DFT results

Si [No. 227], interstitial argon atom at a 90° Shockley partial dislocation, Burgers vector 1/6⟨112⟩, line along ⟨110⟩, glide plane (111), core structure: glide set, with the single-period reconstruction, one defect per 15.4 Å of line
functional: HSE06 on r2SCAN geometries
remark: the same calculation in r2SCAN missed its lab check; the clean core has a lower form, which was corrected for
E_b to the dislocation (q = 0, E_b > 0 attractive): 2.94 eV

InP [F-43m], interstitial H at the P core of the perfect 60° dislocation, Burgers vector 1/2⟨110⟩, line along ⟨110⟩, glide plane (111), core structure: glide set, with a 5/7 ring and a single period, one defect per 16.7 Å of line
functional: r2SCAN
remark: this method missed its lab check in Si; includes the potential of a charged line, which depends on the cell
binding energy to the dislocation (positive = attractive) at a Fermi level 0.53 eV above the VBM: 1.48 eV
binding energy to the dislocation (positive = attractive) at a Fermi level 0.89 eV above the VBM: 1.48 eV

SiC [No. 216], F interstitial at the perfect screw dislocation, Burgers vector 1/2⟨110⟩, line along ⟨110⟩, core structure: glide set, reconstructed with a double period, one defect per 12.3 Å of line
functional: r2SCAN
remark: this method missed its lab check in Si
binding energy to the dislocation (positive = attractive) at a Fermi level 0.28 eV above the VBM: 6.20 eV
binding energy to the dislocation (positive = attractive) at a Fermi level 1.72 eV above the VBM: 4.19 eV

GaAs [No. 216], interstitial F at the Ga-core 90° Lomer dislocation, Burgers vector 1/2⟨110⟩, line along ⟨110⟩, glide plane (001), core structure: 5/7 ring, one defect per 16.0 Å of line
functional: r2SCAN
remark: this method missed its lab check in Si; includes the potential of a charged line, which depends on the cell; the crystal between the cell's cores is strongly sheared
binding energy to the dislocation (positive = attractive) at a Fermi level 0.24 eV above the VBM: 2.22 eV
binding energy to the dislocation (positive = attractive) at a Fermi level 0.37 eV above the VBM: 1.96 eV